Calculated properties

At the DD-PBE0 on HSE06 geometries level, the carbon–gallium complex (C(Al)–Ga(Al)) in sapphire (Al2O3) (charge +3, spin 1, about C1 symmetry, nucleus: Al with 6 O at 1.82 to 1.99 Å, 1.88 Å from the atom with the most spin) (remark: the isotropic part lacks core polarization) shows an isotropic ²⁷Al HFCC of -13.1 MHz and a ²⁷Al anisotropic hyperfine constant b (A∥ = a + 2b) of 0.66 MHz.
According to DFT-HSE06, Ca on Al's site next to O on N's site in wurtzite AlN (P63mc) (charge +1, spin 1/2, about C1 symmetry, nucleus: Al with 4 N at 1.86 to 1.91 Å, 1.91 Å from the atom with the most spin) (remark: the isotropic part lacks core polarization) has an isotropic ²⁷Al HFCC of -28.1 MHz and a ²⁷Al anisotropic hyperfine constant b (A∥ = a + 2b) of 0.88 MHz.